DFT results

GeO₈SiZr₂ (space group No. 119) was studied in PBEsol+U (remark: doubtful), where its electron effective mass equals 1.63 electron masses.